When Ag7Au2In2Sn (space group Imm2) is calculated with r²SCAN, the n(Ag 4d) per atom summed over filled states is 9.8, the silver 4d band centre (filled states only, Fermi level at zero) is -4.98 eV, the n(Au 5d) per atom summed over filled states is 9.7, the gold 5d band centre (filled states only, Fermi level at zero) is -4.63 eV, the n(In 5s) per atom summed over filled states is 1.4 and the indium 5s band centre (filled states only, Fermi level at zero) is -5.84 eV. When lithium zinc thiophosphate (space group I-4) is calculated with r²SCAN, the energy offset between the first and second valence bands is 0.47 eV. We ran HSE06 on NbSBr (space group F-43m) and found that its computed smallest direct gap is 1.38 eV. When CsPdPaTe3 (space group P21/m) is calculated with r2SCAN+rVV10, the computed band gap Eg is 0.00 eV. When ScZr2Al2 (space group P4/mbm) is calculated with r²SCAN, the Zr NQCC (absolute value) is 41.6 MHz, the position of the highest-frequency peak in the zirconium NQR spectrum is 11.6 MHz, the principal component of the electric field gradient at the aluminum site is 1.80 ×10²¹ V/m², the EFG asymmetry parameter η at the Al site is 0.04, the Al NQCC (absolute value) is 6.40 MHz and the position of the highest-frequency peak in the aluminum NQR spectrum is 1.92 MHz. We ran r²SCAN on Ti2Ni3Zn2 (space group R-3m) and found that its Re(ε) at 633 nm is 2.5 and its ε2 at 633 nm is 19. When Ba2PtZn2 (space group C2/m) is calculated with r²SCAN, the CIELAB lightness is 77, the a* is -1, the CIELAB b* is 12 and the chroma (C*ab) is 12. We ran r2SCAN+U on CuSnF6 (space group C2/c) and found that its first-neighbor distance r(Cu–F) is 1.90 angstrom and its first-neighbor distance r(Sn–F) is 1.96 angstrom. When Mg8Au3Bi2 (space group Cmmm) is calculated with r²SCAN, the imaginary part of the dielectric constant due to interband transitions at 3 eV is 16 and the imaginary part of the dielectric constant due to interband transitions at 5 eV is 4.6. When Tl2Mg2US6 (space group C2/m) is calculated with r2SCAN+rVV10, the computed direct gap Eg,dir with spin-orbit coupling included is 0.97 eV. We ran r2SCAN+U on Rb3UI2Cl6 (space group C2/m) and found that its magnetic moment at the U site is 1.17 μ_B. When Sc3NbO (space group Pm-3m) is calculated with r²SCAN, the plasma frequency ωp is 3.66 eV, the root-mean-square Fermi velocity is 3.25 ×10⁵ m/s, the ρ0λ product is 13.0 ×10⁻¹⁶ Ω m² and the transport spin polarisation is -9 %.